Computed values

HISS gives O interstitial near the amorphous Al2O3/amorphous InGa3Zn2O8 interface (in a-Al2O3 0.2 Å from interface 1, nearest neighbours 1 Ga + 1 O when q = +1, 2 Ga + 1 Zn when q = -2) (remark: one site in one model; shallow levels aren't counted; its depth differs with its charge) a q(E_F = E_VBM), a-InGa3Zn2O8 of 1 e and an equilibrium charge state at E_F = E_C in a-InGa3Zn2O8 of -2 e.